| compound | symmetry | case | theory | remark | result |
|---|---|---|---|---|---|
| Hf2TiSiO8 | Cmm2 | -3% biaxial strain in the (001) plane | DFT (LDA) | - | mean electron effective mass 1.58 m_e |
| ordered Mg0.5Zn0.5S0.25Te0.75 | R3m, No. 160 | - | DFT-r2SCAN | - | bulk modulus 45 GPa |
| Cd6SSe4Te | P3m1, No. 156 | - | MACE-MPA-0 (machine-learned potential) | - | lowest optical phonon at the zone centre (negative if imaginary) 20.62 cm⁻¹ |
| B4BiAsSb2 | Amm2 | -1.6% biaxial strain in the (001) plane | B3PW91 | - | theoretical band gap 1.44 eV |
| CsHgGaF6 | P312 | +4.5% shear strain between [11-20] and [1-100] | PET-OMat-S+D3(BJ) (machine-learned potential) | - | energy relative to the unstrained cell 0.860 meV/atom; shear stress 0.327 GPa |
| ErP | P63/mmc | - | DFT-r2SCAN | - | volume 22.9 Å³/atom |
| ordered Cs0.5Rb1.5PBr5 | Pmm2, No. 25 | - | DFT-r2SCAN | - | volume 36.7 Å³/atom |
| WTe2 | P-6m2, No. 187 | (0001) in-plane biaxial strain of -1% | DFT-r2SCAN | - | hole mass (harmonic mean over directions) 0.614 m_e |
| NaBiZr2O6 | C2/m, No. 12 | - | MACE-MPA-0 (machine-learned potential) | without LO-TO splitting | highest zone-center phonon frequency 752 cm-1 |
| YCoIn5 | P4/mmm | - | DFT-PBEsol | - | volume 21.3 Å³/atom |
| Sr2AlNbO6 | P4/mmm, No. 123 | +2% [001] uniaxial strain | DFT-HSE06 | - | mean transverse strain -0.442 % |
| Ru2NiSi2 | I4mm, No. 107 | - | DFT-PBEsol | - | volume 12.0 Å³/atom |
| Cr4IrRhSi2 | P-4m2 | - | DFT-r2SCAN | doubtful | formation energy -0.30 eV/atom |
| AgAlGeS4 | C2 | - | DFT-PBEsol | doubtful: it relaxed to a cell whose proportions differ from the given one's by over 8% | median energy of the optical transitions 5.419 eV; energy relative to the I-4 order 41.55 meV/atom |
| SrAu2S2 | P-3m1, No. 164 | - | PET-OMAD-S (machine-learned potential) | without LO-TO splitting | highest zone-center phonon frequency 180 cm-1 |
| Sc3Ga | Pm-3m | - | MACE-MPA-0 (machine-learned potential) | - | formation energy -0.32 eV/atom |